Calculated properties

[r2SCAN] Ba2Pd6SnSi (#12): occupation n_5p per Ba atom = 6.0, band center ε_5p − EF of occupied Ba states = -13.60 eV, occupation n_4d per Pd atom = 9.5, band center ε_4d − EF of occupied Pd states = -2.91 eV, occupation n_5s per Sn atom = 1.4, band center ε_5s − EF of occupied Sn states = -7.94 eV
[r2SCAN] La3Nb2N5Se2 (I4/mmm): occupation n_5d per La atom = 1.4, VBM-referenced center of mass of the occupied La 5d partial DOS = -2.93 eV, occupation n_4f per La atom = 0.2, VBM-referenced center of mass of the occupied La 4f partial DOS = -1.74 eV, occupation n_4d per Nb atom = 2.9, VBM-referenced center of mass of the occupied Nb 4d partial DOS = -4.11 eV
[r2SCAN] HfIr3Ga2 (#123): occupation n_4p per Ga atom = 2.2, band center ε_4p − EF of occupied Ga states = -5.08 eV
[r2SCAN] YCo2Al3 (#63): occupation n_4d per Y atom = 2.1, band center ε_4d − EF of occupied Y states = -2.19 eV, occupation n_3d per Co atom = 8.0, band center ε_3d − EF of occupied Co states = -1.65 eV, occupation n_3p per Al atom = 2.3, band center ε_3p − EF of occupied Al states = -3.24 eV
[r2SCAN] iron monoaluminide (FeAl) (#166): occupation n_3d per Fe atom = 6.8, band center ε_3d − EF of occupied Fe states = -2.72 eV, occupation n_3p per Al atom = 2.4, band center ε_3p − EF of occupied Al states = -4.02 eV
[r2SCAN+rVV10] Cs2KGaAs2 (#72): occupation n_4p per Ga atom = 1.9, occupation n_4s per As atom = 1.6, VBM-referenced center of mass of the occupied As 4s partial DOS = -9.50 eV, occupation n_4p per As atom = 4.3, VBM-referenced center of mass of the occupied As 4p partial DOS = -1.26 eV
[r2SCAN] BiAlV2O8 (#164): occupation n_6s per Bi atom = 1.8, VBM-referenced center of mass of the occupied Bi 6s partial DOS = -8.38 eV, occupation n_6p per Bi atom = 1.1, VBM-referenced center of mass of the occupied Bi 6p partial DOS = -3.88 eV, occupation n_3p per Al atom = 0.6, VBM-referenced center of mass of the occupied Al 3p partial DOS = -4.30 eV
[r2SCAN] Ca5MgZn6 (#71): occupation n_3d per Zn atom = 10, band center ε_3d − EF of occupied Zn states = -7.21 eV